Relaxed structures from a DFT study of Sn substituting for W at the (112)[1-10] symmetric tilt grain boundary in C11b WSi2

They can include metastable forms and reference structures, such as a clean host or a free molecule. Learned potentials proposed many of the starting structures, and made any amorphous part.

A slab (Si112SnW55), relaxed in r2SCAN with the first 20 atoms held:
168
Lattice="9.0838 0 0 4.5419 9.0292 0 0 0 40.47" pbc="T T F"
Si 5.676 2.762 17.906
Si 10.218 2.762 17.906
Si 5.676 7.276 17.906
Si 10.218 7.276 17.906
Si 3.405 4.038 18.129
Si 7.947 4.038 18.129
Si 7.947 8.552 18.129
Si 12.489 8.552 18.129
W 1.134 0.542 19.252
W 5.676 0.542 19.252
W 5.676 5.057 19.252
W 10.218 5.057 19.252
Si 3.405 4.036 20.371
Si 7.947 4.036 20.371
Si 7.947 8.551 20.371
Si 12.489 8.551 20.371
Si 5.676 2.761 20.596
Si 10.218 2.761 20.596
Si 5.676 7.275 20.596
Si 10.218 7.275 20.596
Sn 5.677 5.108 5.503
Si 3.4 2.139 6.546
Si 7.95 2.141 6.544
Si 3.378 6.509 6.609
Si 7.972 6.508 6.609
W 5.675 2.845 7.348
W 10.217 2.799 7.382
W 5.675 7.345 7.412
W 10.217 7.329 7.382
Si 3.389 4.034 7.931
Si 7.961 4.034 7.931
Si 7.933 8.498 7.936
Si 12.501 8.498 7.936
Si 1.133 0.602 8.509
Si 5.676 0.59 8.47
Si 5.675 5.119 8.513
Si 10.217 5.113 8.508
W 3.412 1.739 9.255
W 7.939 1.74 9.255
W 3.413 6.25 9.265
W 7.937 6.25 9.265
Si 5.675 2.855 9.872
Si 10.217 2.851 9.89
Si 5.675 7.37 9.914
Si 10.217 7.373 9.881
Si 3.407 3.991 10.527
Si 7.944 3.99 10.527
Si 7.953 8.521 10.525
Si 12.482 8.521 10.525
W 1.134 0.607 11.211
W 5.676 0.601 11.213
W 5.676 5.119 11.218
W 10.218 5.122 11.206
Si 3.407 1.726 11.838
Si 7.944 1.726 11.838
Si 3.404 6.242 11.847
Si 7.947 6.242 11.847
Si 5.676 2.862 12.525
Si 10.218 2.861 12.53
Si 5.676 7.378 12.533
Si 10.218 7.38 12.526
W 3.404 3.99 13.15
W 7.948 3.99 13.15
W 7.945 8.506 13.151
W 12.491 8.506 13.151
Si 1.134 0.593 13.816
Si 5.676 0.594 13.811
Si 5.676 5.106 13.816
Si 10.217 5.107 13.814
Si 3.406 1.728 14.492
Si 7.946 1.728 14.492
Si 3.405 6.243 14.492
Si 7.947 6.243 14.492
W 5.676 2.852 15.151
W 10.218 2.852 15.152
W 5.676 7.367 15.155
W 10.218 7.368 15.15
Si 3.405 3.988 15.691
Si 7.947 3.988 15.691
Si 7.947 8.503 15.692
Si 12.489 8.503 15.692
Si 1.134 0.586 16.481
Si 5.676 0.586 16.481
Si 5.676 5.1 16.481
Si 10.218 5.101 16.48
W 3.405 1.722 17.04
W 7.947 1.722 17.04
W 3.404 6.237 17.04
W 7.948 6.237 17.04
W 3.405 1.721 21.462
W 7.947 1.721 21.464
W 3.405 6.236 21.465
W 7.947 6.236 21.463
Si 1.134 0.584 22.018
Si 5.676 0.584 22.018
Si 5.676 5.098 22.018
Si 10.218 5.098 22.018
Si 3.405 3.987 22.81
Si 7.946 3.985 22.808
Si 7.947 8.501 22.807
Si 12.488 8.5 22.809
W 5.676 2.85 23.351
W 10.217 2.85 23.351
W 5.676 7.365 23.351
W 10.217 7.365 23.351
Si 3.405 1.729 24.007
Si 7.946 1.728 24.012
Si 3.405 6.245 24.014
Si 7.946 6.243 24.009
Si 1.132 0.59 24.684
Si 5.676 0.59 24.684
Si 5.675 5.106 24.682
Si 10.217 5.106 24.682
W 3.404 3.992 25.354
W 7.946 3.99 25.354
W 7.946 8.504 25.351
W 12.488 8.503 25.355
Si 5.674 2.868 25.973
Si 10.218 2.868 25.973
Si 5.673 7.384 25.977
Si 10.219 7.384 25.977
Si 3.404 1.728 26.646
Si 7.946 1.731 26.668
Si 3.404 6.242 26.668
Si 7.946 6.244 26.652
W 1.122 0.606 27.288
W 5.686 0.606 27.289
W 5.673 5.127 27.29
W 10.219 5.127 27.29
Si 3.404 4.008 27.98
Si 7.946 4 27.953
Si 7.946 8.519 27.953
Si 12.488 8.519 27.969
Si 5.664 2.863 28.609
Si 10.227 2.863 28.609
Si 5.674 7.378 28.622
Si 10.218 7.379 28.622
W 3.404 1.726 29.213
W 7.946 6.253 29.247
W 7.946 1.755 29.288
W 3.404 6.256 29.302
Si 1.131 0.61 29.933
Si 5.678 0.61 29.933
Si 5.678 5.141 29.922
Si 10.214 5.141 29.921
Si 7.946 4.003 30.578
Si 7.946 8.502 30.571
Si 12.488 8.516 30.617
Si 3.404 3.988 30.651
W 5.628 2.873 31.189
W 10.264 2.873 31.189
W 5.668 7.386 31.2
W 10.224 7.386 31.2
Si 3.405 1.712 31.803
Si 7.947 1.784 32.023
Si 3.405 6.264 32.05
Si 7.946 6.288 31.953
Si 5.643 5.085 32.472
Si 10.248 5.085 32.471
Si 1.166 0.691 32.558
Si 5.644 0.691 32.56
W 7.946 4.032 33.065
W 7.947 8.48 33.074
W 12.489 8.508 33.103
Si 5.841 3.034 33.806
Si 10.05 3.035 33.807
Si 5.678 7.834 33.934
Si 10.216 7.832 33.932
